First-principles data

nickel selenide (Ni$_{2}$Se) in Cmcm, No. 63 by rVV10 => lowest optical phonon frequency at Γ (imaginary shown as negative) 90.52 cm-1
Mn3N in P6322 by r²SCAN (remark: not the ground state; doubtful) => lowest optical phonon frequency at Γ (imaginary shown as negative) 148.3 cm-1
CaPtGa in P63/mmc by PBEsol => lowest optical phonon frequency at Γ (imaginary shown as negative) 48.18 cm-1
intermetallic MnNi$_{3}$Ga$_{2}$ in P$\bar{3}$m1, No. 164 by HSE06 (remark: doubtful) => lowest optical phonon frequency at Γ (imaginary shown as negative) -38.35 cm-1
Fr$_{6}$H$_{2}$BrCl$_{3}$ in Cm, No. 8, ε$_{biax}$ = +3% in the (100) plane, all other strains zero by PBEsol => lowest optical phonon frequency at Γ (imaginary shown as negative) 21.44 cm-1, mean high-frequency relative permittivity 2.803, n$_{∞}$ (orientational average) 1.674
MgGa2Se2Te2 in C2 by MACE-MPA-0 (machine-learned potential) => lowest optical phonon frequency at Γ (imaginary shown as negative) 60.63 cm-1
Pt2GeSi in Fm-3m by PBEsol => lowest optical phonon frequency at Γ (imaginary shown as negative) 79.62 cm-1
GaB$_{3}$Sb$_{2}$As$_{2}$ in Cm, No. 8 by r²SCAN (remark: doubtful: differences from other cells or methods may come from unequal k-meshes, smearings or other settings) => lowest optical phonon frequency at Γ (imaginary shown as negative) 44.58 cm-1
Ge$_{4}$C in R3m, No. 160, ε$_{biax}$ = +2% in the (0001) plane by PET-OMat-S (machine-learned potential) => lowest optical phonon frequency at Γ (imaginary shown as negative) 48.88 cm-1
Zn$_{2}$PBr in I$\bar{4}$2d, No. 122 by PBEsol => lowest optical phonon frequency at Γ (imaginary shown as negative) 47.29 cm-1, mean high-frequency relative permittivity 6.715, n$_{∞}$ (orientational average) 2.591, birefringence Δn (n$_{e}$ − n$_{o}$) 0.046
In$_{7}$P$_{4}$Sb$_{3}$ in R3m, No. 160 by PBEsol => lowest optical phonon frequency at Γ (imaginary shown as negative) 22.10 cm-1, lattice thermal conductivity (κ$_{xx}$ + κ$_{yy}$ + κ$_{zz}$)/3 at room temperature 7.076 W m-1 K-1, phonon thermal conductivity perpendicular to the c-axis at room temperature 8.036 W m-1 K-1, lattice contribution to the c-axis thermal conductivity at room temperature 5.156 W m-1 K-1, isotropic average of the lattice thermal conductivity tensor at room temperature in the absence of isotopic disorder 7.098 W m-1 K-1
intermetallic LuAu$_{2}$AgGa$_{2}$ in P$\bar{3}$m1, No. 164 by MACE-MPA-0 (machine-learned potential) => lowest optical phonon frequency at Γ (imaginary shown as negative) 20.03 cm-1
ordered In$_{0.25}$Ga$_{0.5}$Al$_{0.25}$Sb$_{0.5}$As$_{0.5}$ in Cm, No. 8 by SevenNet-0 (machine-learned potential) => lowest optical phonon frequency at Γ (imaginary shown as negative) 53.38 cm-1
beryllium zinc selenide (BeZnSe$_{2}$) in Pmn2$_{1}$, No. 31 by PBEsol => lowest optical phonon frequency at Γ (imaginary shown as negative) 68.25 cm-1, lattice thermal conductivity (κ$_{xx}$ + κ$_{yy}$ + κ$_{zz}$)/3 at room temperature 17.84 W m-1 K-1, isotropic average of the lattice thermal conductivity tensor at room temperature in the absence of isotopic disorder 19.18 W m-1 K-1
TiSi3C4 in Pmm2 by GFN1-xTB (tight binding) => lowest optical phonon frequency at Γ (imaginary shown as negative) 165.1 cm-1
GeSi$_{8}$C in R3m, No. 160 by PBEsol => lowest optical phonon frequency at Γ (imaginary shown as negative) 67.57 cm-1